DFT results

Formula & Symmetry & Case & Functional & Remark & Result \\
\hline
acetone adsorbed on amorphous SiO2 with 4.1 Si-CH3 per nm² & - & molecular adsorption, coverage 0.69 nm⁻² & HSE06-D3//r2SCAN+rVV10 & not checked against measurements; one small patch, and a learned potential made the glass; at best metastable, as a reacted form is lower in r2SCAN+rVV10 & adsorption energy (negative if bound) -0.55 eV \\
chlorine loss from adsorbed SiH3Cl (SiH3Cl* → SiH3* + Cl*) on the Si/Ti-terminated C54-TiSi2(131) slab with bulk axes a < b < c & - & - & harmonic transition-state theory on r2SCAN+rVV10//rev-vdW-DF2 & the same calculation in rev-vdW-DF2 missed its lab check on barriers; it probably has a faster way to split & log10 of the forward rate constant in s⁻¹ (200 °C) 10.7; log10 of the forward rate constant in s⁻¹ (300 °C) 11.0; log10 of the forward rate constant in s⁻¹ (400 °C) 11.3; log10 of the backward rate constant in s⁻¹ (300 °C, per site at unit coverages) -0.1; log10 of the reaction probability per collision from the gas (300 °C) 0.0 \\
the aqueous conversion of [CoF2(OH)(H2O)3] (octahedral, singlet) to [CoF2(OH)(H2O)3] (octahedral, quintet) & - & - & LC-ωPBE-D3(BJ)/SMD//B3LYP-D4 with no outer waters & not checked against measurements; a closed shell was kept, though an open one is lower & standard Gibbs energy change at 25 °C -10.8 kJ/mol \\
gas-phase ion-pair formation e⁻ + BMe3 → BMe2⁺ + CH3⁻ + e⁻ & - & - & PBE0-D3(BJ)//ωB97X-D3(BJ) & not checked against measurements & thermochemical threshold energy at 0 K 10.44 eV \\
Si(110), with one H on each top Si atom & - & MoO2Cl2 adsorbed, 1.25 nm² cell, gas at 10 Pa & transition-state theory on r2SCAN+rVV10 & not checked against measurements & log10 of the equilibrium fractional coverage by the intact molecule, ignoring reactions (250 °C) -9.8 \\
InGaZnO4 in the amorphous phase & - & Zn atom (neighbours O at 1.86, 1.97, 2.01 and 2.06 Å; H at 1.85 Å; nearest metal Zn at 2.81 Å; 1.85 Å from the defect) at interstitial H (charge 0; as H on metal; nearest metals Zn at 1.9 Å, In at 2.7 Å, Ga at 2.9 Å, Ga at 3.2 Å and In at 3.2 Å) & HSE06 on r2SCAN geometries & a learned potential made the glass; the structure isn't a minimum in HSE06; the isotropic part lacks core polarization; this form is never the stable one in HSE06 & isotropic ⁶⁷Zn hyperfine coupling -57.8 MHz; principal ⁶⁷Zn hyperfine value (smallest in size) -43.9 MHz; principal ⁶⁷Zn hyperfine value (middle in size) -59.0 MHz; principal ⁶⁷Zn hyperfine value (largest in size) -70.6 MHz \\
β-Ga2O3 & C2/m & Li on Ga's site, on the 4i site with 4 O neighbours at a mean 1.85 Å & DFT-HSE06 & a lower state may be missing & emission width at 300 K (electron capture at charge -1) 0.75 eV \\
Cu segregant at the coincidence interface between Rh(111) and β-Si3N4(0001) & - & solute replacing the most compressed Rh atom, one per 1.56 nm², 25:3 surface-cell coincidence, 30° rotation, strain on Si3N4 2% and 2% & DFT-r2SCAN & not checked against measurements; an idealized interface, with no sites tried inside the Si3N4 & segregation energy from a substitutional site in bulk Rh (negative if bound) -0.04 eV \\
MoO2Cl2* + BH2* → MoO2Cl* + BH2Cl* on Mo(321) & - & - & r2SCAN+rVV10//rev-vdW-DF2 & this method puts whole depositions too far uphill & reaction energy (each species adsorbed separately) 1.01 eV \\
Nd-doped polar orthorhombic HfO2 (Pca2₁) with Nd on 6.25% of cation sites and charge-compensating vacancies on 1.56% of O sites & - & one Hf30Nd2O63 quasi-random supercell as a single-domain (001) film, equibiaxial strain of +2%, Voigt axes set with 1 on the long axis and 3 on the polarization vector counted from the fluorite structure & DFT (LDA) & not checked against measurements & piezoelectric constant e33 -2.05 C/m²; piezoelectric constant e31 -2.21 C/m²; piezoelectric constant e32 -1.65 C/m²; piezoelectric constant e15 -0.45 C/m²; piezoelectric constant e24 0.50 C/m² \\
reactant complex of the gas-phase oxidative addition Ir(EtCp) + HCl → IrH(EtCp)Cl & - & triplet state & r2SCAN-D4//ωB97X-D3(BJ) & not checked against measurements; strong spin-orbit coupling is left out & enthalpy at 298 K relative to the separated reactants -88.0 kJ/mol \\
wurtzite ZnO with Ca on 8.33% of the cation sites & - & stress-free, one quasi-random Zn44Ca4O48 cell, single domain & DFT-r2SCAN & not checked against measurements & elastic constant C11 197 GPa; elastic constant C12 124 GPa; elastic constant C13 110 GPa; elastic constant C33 185 GPa; elastic constant C44 37 GPa \\
hydroxylated monoclinic ZrO2(-111), with 4.5 bridging OH per nm² & - & reaction HfCp2Me2 → Hf(C5H5)2Me* + Me* (HfCp2Me2 = bis(cyclopentadienyl)dimethylhafnium), 1.33 nm² cell & HSE06-D3(BJ)//r2SCAN+rVV10 & not checked against measurements & reaction energy (from the separated reactants to the adsorbed products, with the surface annealed) -1.59 eV \\
substrate-free Hf0.5Zr0.5O2 film with a thickness of 6 cation layers, cut parallel to the (001) plane of the polar Pca21 crystal & - & c is the polar axis, cation planes alternate between Hf and Zr, top and bottom surfaces each gain 2 HF per cell (26 Å²), face names follow the as-cut polarization & r2SCAN on r2SCAN+rVV10 geometries & not checked against measurements & energy of the crystal that it was cut from relative to the bulk monoclinic (P21/c) phase 55.3 meV per cation \\
peroxide defect formed by hole self-trapping (charge state +2) in amorphous In-Ga-Zn-O (In:Ga:Zn = 4:2:3) & - & within a few Å of a VBM O site (initial bond lengths: O–Zn 1.93 and 2.02 Å, O–In 2.06 Å), E_F = E_CBM, vs. pristine film & DD-PBE0 & a learned potential made the glass; not checked against measurements, and a related check on crystals missed; one site in one model & formation energy (charge +2) 3.62 eV \\
dissociation of adsorbed CH3CH(CH3)NC(CH2)NCH(CH3)CH3 into adsorbed CH3CH(CH3)NCCH2 and CH3CH(CH3)N on the Si-terminated NiSi2(111) surface & - & - & optB88-vdW//rev-vdW-DF2 & not checked against measurements & reaction energy (each species adsorbed separately) 0.41 eV \\
In-Zn-O in the amorphous phase (In:Zn at. ratio 1:5) & - & O atom (neighbours Zn at 1.99 Å (which has 4 O), In at 2.05 Å (5 O), In at 2.12 Å (5 O); 3.88 Å from the defect) at an O vacancy holding two H (charge 0; as two H on metals; the missing O was bonded to 1 In and 3 Zn; nearest metals Zn at 2.0 Å, Zn at 2.1 Å, In at 2.4 Å, Zn at 2.6 Å and Zn at 2.6 Å) & r2SCAN ΔSCF & not checked against measurements; a learned potential made the glass & core-level O 1s binding-energy shift (relative to its element's mean in the defect-free film) -0.28 eV \\
bare cobalt(0001) & - & reaction Ru(tmm)(CO)3 → Ru(tmm)(CO)2* + CO* (Ru(tmm)(CO)3 = tricarbonyl(trimethylenemethane)ruthenium) at a full inhibitor layer of acetylacetone (enol) (bound by Hacac → C5H7O2* + ½ H2; 2.7 per nm²), in-plane cell area 1.47 nm², pressure of the gas 10 Pa & transition-state theory on r2SCAN+rVV10 & not checked against measurements; from a constrained structure, not a true saddle; the inhibitors move aside, over an unknown barrier; with estimated vibrations & Arrhenius activation energy of the reaction from the adsorbed state (250 °C) 1.67 eV; log10 of the prefactor of the reaction from the adsorbed state in s⁻¹ (250 °C) 12.5; log10 of the rate constant of the reaction from the adsorbed state in s⁻¹ (250 °C) -3.6; log10 of the reverse rate constant in s⁻¹ (250 °C) 0.0; log10 of the forward rate per site in s⁻¹, ignoring the reverse reaction (250 °C) -12.9 \\
reaction Rh(Me-amd)(CO)2(g) + NH3(g) → Rh(s) + 3 HCN(g) + 2 CO(g) + 5/2 H2(g) + CH4(g) & - & Me-amd: N,N'-dimethylacetamidinate & rev-vdW-DF2 & this method missed its lab check, putting depositions too far uphill & electronic reaction energy 5.98 eV; reaction free energy with each gas at 1 bar (200 °C) 0.80 eV; reaction free energy with each gas at 1 bar (300 °C) -0.09 eV; reaction free energy with each gas at 1 bar (400 °C) -0.99 eV \\
BPSG dielectric containing three boron and two phosphorus atoms per 14 silicon atoms (represented by Si28B6P4O75) & - & reaction B-O + HCl → B-Cl + H-O of one molecule with one B-O bond, at one 1.37 Å bond picked for a low transition state, with the attacked B bonded to 3 O, and the leaving O to 1 B and 1 Si at an angle of 127° to the bond, at the transition state & r2SCAN+rVV10 & the glass is a bond-switching model; the attacked bond doesn't fully break & Bader charge of the attacked B 2.38 e; Bader charge of the leaving O -1.54 e; Bader charge of the molecule's Cl -0.62 e; Bader charge of the transferred H 0.58 e \\
reaction Co(NO)* → Co* + NO* on Si-terminated CoSi2(111) precovered with 2.7 Co per nm² & - & surface cell area 1.12 nm² & RPBE//rev-vdW-DF2 & the program warned about an electronic state & activation barrier from the adsorbed reactant 1.64 eV; reverse activation barrier from the separately adsorbed products 1.73 eV; energy of the transition state less that on the clean surface, both relative to the gas 0.19 eV \\
an isolated pair of neutral N and Re atoms & - & lowest electronic state found, spin-unrestricted & scalar-relativistic LDA & unlike r2SCAN's & net number of unpaired spins (1.3 Å apart) 2; net number of unpaired spins (1.4 Å apart) 2; net number of unpaired spins (1.5 Å apart) 2 \\
polar orthorhombic (Pca21) HfO2 with Ce on 6.25% of the cation sites & - & (111) film at +2% biaxial strain, one quasi-random Hf30Ce2O64 cell, uniform polarization reversal with oxygen crossing the cation planes, through Pbcm & HSE06 on r2SCAN+rVV10 geometries & - & calculated band gap (at the transition state) 3.79 eV \\
gaseous Nb(vinyl)Cl4 & - & name: tetrachloro(vinyl)niobium & ωB97X-D3(BJ) & - & largest Cl-Nb-Cl angle 167 degrees \\